Mo (Im-3m), Mn-C pair (Mn on Mo's site and interstitial C), 108-site supercell, 1.85 Å apart, sharing 4 host neighbours, C beside 5 Mo
functional: RPBE on rescaled r2SCAN geometries
remark: not checked against measurements; the functionals find different magnetic states; the interaction reaches far, so further shells and periodic images may matter
binding energy (positive for attraction): 0.790 eV

Cu (Fm-3m), Al-Mo pair (Al on Cu's site and Mo on Cu's site), 108-site supercell, 2.64 Å apart, on lattice sites 2.53 Å apart, sharing 4 host neighbours
functional: DFT (r2SCAN)
remark: this method missed its lab check on indium's pairs in Cu and Ag
binding energy (positive for attraction): 0.090 eV

one Nb atom on a free-standing pristine HfSe2 monolayer with the octahedral 1T structure
functional: RPBE on r2SCAN+rVV10 geometries
remark: the same calculation in r2SCAN+rVV10 missed its lab check; may not be converged
binding energy at the most stable site, relative to the free atom (positive = bound): 4.03 eV
transition-state energy relative to the isolated atom, for passage through the sheet: -2.28 eV

Ir (Fm-3m), H-N pair (interstitial H and interstitial N), 108-site supercell, 2.08 Å apart, sharing 2 host neighbours, H beside 4 Ir, N beside 4 Ir
functional: DFT (r2SCAN)
remark: not checked against measurements
binding energy (positive for attraction): -0.253 eV

CuAl2 (I4/mcm), Mn-C pair (Mn on Cu's site and interstitial C), θ phase structure, 96-site supercell, 2.15 Å apart, sharing 2 host neighbours, C beside 4 Al
functional: DFT (r2SCAN)
remark: not checked against measurements; the functionals find different magnetic states
binding energy (positive for attraction): 0.430 eV

one Ir atom on free-standing pristine monolayer 1T-PtS2
functional: rev-vdW-DF2 on r2SCAN+rVV10 geometries
remark: the same calculation in r2SCAN+rVV10 missed its lab check; at its deepest site the atom has taken the place of one Pt, which it pushed off
binding energy at the most stable site, relative to the free atom (positive = bound): 4.92 eV

Al (Fm-3m), substitutional-interstitial Cu-B pair (Cu on the Al site), 108-site supercell, 4.41 Å apart, sharing 1 host neighbour, B beside 6 Al
functional: RPBE on rescaled r2SCAN geometries
remark: not checked against measurements; may not be converged with the k-mesh
binding energy (positive for attraction): 0.013 eV

Ta adatom on freestanding h-BN monolayer with a B vacancy, biaxially stretched by 4%
functional: rev-vdW-DF2 on r2SCAN+rVV10 geometries
remark: the same calculation in r2SCAN+rVV10 missed its lab check
binding energy at the most stable site, relative to the free atom (positive = bound): 12.09 eV
transition-state energy relative to the isolated atom, for passage through the sheet: -11.94 eV
energy change from an adatom on the pristine sheet to the most stable site: -11.10 eV
ΔETS for passing through the sheet (ref. adatom on pristine sheet): -10.95 eV